DFT results

With r2SCAN+rVV10 shifted to the HSE06 gap, we obtain for K2CaCl6 (C2/m) a refractive index extrapolated to infinite wavelength of 1.76, an optical dielectric constant of 3.09, a refractive index at 589 nm of 1.82, a long-wavelength birefringence of 0.483, a birefringence at a wavelength of 589 nm of 0.601 and an absorption threshold for vertical transitions at α = 1 μm⁻¹ of 4.06 eV.
Calculations on Pb4SeS3 (Cmmm) with r2SCAN+rVV10 shifted to the HSE06 gap yield a refractive index extrapolated to infinite wavelength of 3.80, an optical dielectric constant of 14.5, a refractive index at 589 nm of 4.72, a long-wavelength birefringence of 0.003, a birefringence at a wavelength of 589 nm of 0.010 and an absorption threshold for vertical transitions at α = 1 μm⁻¹ of 0.94 eV.
Calculations on SnVF5 (Immm) with r2SCAN+U shifted to the HSE06 gap yield a refractive index extrapolated to infinite wavelength of 1.64, an optical dielectric constant of 2.70, a refractive index at 589 nm of 1.67, a long-wavelength birefringence of 0.063, a birefringence at a wavelength of 589 nm of 0.069 and an Abbe value of 32.
Calculations on C11H18N2O3S2 (P-1) with r2SCAN+rVV10 shifted to the HSE06 gap yield a refractive index extrapolated to infinite wavelength of 1.72, an optical dielectric constant of 2.97, a refractive index at 589 nm of 1.76, a long-wavelength birefringence of 0.234, a birefringence at a wavelength of 589 nm of 0.265 and an Abbe value of 30.
Calculations on BaGa2SiS6 (P1) with r2SCAN shifted to the HSE06 gap yield a refractive index extrapolated to infinite wavelength of 2.27, an optical dielectric constant of 5.17, a refractive index at 589 nm of 2.36, a long-wavelength birefringence of 0.042, a birefringence at a wavelength of 589 nm of 0.050 and an Abbe value of 20.
Calculations on K2Ag2TiTe4 (C222) with r2SCAN+rVV10 shifted to the HSE06 gap yield a refractive index extrapolated to infinite wavelength of 2.64, an optical dielectric constant of 6.98, a refractive index at 589 nm of 3.32, a long-wavelength birefringence of 0.100, a birefringence at a wavelength of 589 nm of 0.328 and an absorption threshold for vertical transitions at α = 1 μm⁻¹ of 1.85 eV.
Calculations on CaIn2O4 (Cmcm) with r2SCAN shifted to the HSE06 gap yield a refractive index extrapolated to infinite wavelength of 1.98, an optical dielectric constant of 3.94, a refractive index at 589 nm of 2.03, a long-wavelength birefringence of 0.031, a birefringence at a wavelength of 589 nm of 0.029 and an Abbe value of 27.
With r2SCAN shifted to the HSE06 gap, we obtain for K5TcO4Cl2 (Amm2) a refractive index extrapolated to infinite wavelength of 1.66, an optical dielectric constant of 2.76, a refractive index at 589 nm of 1.70, a long-wavelength birefringence of 0.040, a birefringence at a wavelength of 589 nm of 0.058 and an Abbe value of 16.